- NH4GaBP2O8(OH) (space group P2_1/c): r2SCAN meta-GGA hole effective mass along [001] 1.4 m_e
- TlPm(SeO4)2 (space group C2/m): r2SCAN meta-GGA average Bader volume of Tl 32.0 Å^3, average Bader volume of Pm 16.6 Å^3, average Bader volume of Se 8.6 Å^3, average Bader volume of O 18.4 Å^3